According to GGA-PBEsol, tetragonal TiIrCoGe (100) in I-4m2, #119 (3.8 Å film) has a specific surface energy of 2.14 J m⁻². According to r²SCAN, the (100) surface of KNa2VSe4 in I-42m (3.7 Å film) has a specific surface energy of 0.27 J m⁻². At the DFT-LDA level, rhombohedral Hg2Zn3Se2Te3 (11-20) in R3m, #160 (8.6 Å film) (remark: doubtful: it includes the strain energy of another functional's geometry) shows a specific surface energy of 0.35 J m⁻². At the GGA-PBEsol level, triclinic InSb2Se (100) in P-1, #2 (8.0 Å film) shows a specific surface energy of 0.45 J m⁻².